DFT results

| Crystal | Case | Functional | Remark | ¹¹⁵In isotropic hyperfine constant [MHz] | Anisotropic ¹¹⁵In hyperfine interaction constant b (A∥ = a + 2b) [MHz] |
|---|---|---|---|---|---|
| bixbyite indium oxide | Ca dopant on an In site, charge 0, spin 1/2, on the In site with 6 O at a mean 2.18 Å, about C1 symmetry, nucleus: In with 6 O at 2.12 to 2.24 Å, 2.23 Å from the atom with the most spin | PBEsol on HSE06 geometries | a lower, rearranged state exists; the isotropic part lacks core polarization | -69.6 | -2.49 |